[PBEsol on HSE06 geometries] InGaZnO4 in P2/m, Tc on Ga's site, Ga and Zn ordered in rows, charge +2, spin 1, about Cs symmetry, nucleus: In with 6 O at 2.13 to 2.26 Å, 3.67 Å from the atom with the most spin, mean of 2 alike (remark: the isotropic part lacks core polarization): ¹¹⁵In isotropic hyperfine constant = 38.8 MHz, anisotropic ¹¹⁵In hyperfine interaction constant b (A∥ = a + 2b) = 2.32 MHz
[PBEsol on HSE06 geometries] cubic diindium trioxide, V_In, charge 0, spin 1/2, on the In site with 6 O at a mean 2.19 Å, about C2 symmetry, nucleus: In with 5 O at 2.09 to 2.19 Å, 2.51 Å from the atom with the most spin, mean of 2 alike (remark: the isotropic part lacks core polarization): ¹¹⁵In isotropic hyperfine constant = -27.7 MHz, anisotropic ¹¹⁵In hyperfine interaction constant b (A∥ = a + 2b) = 0.68 MHz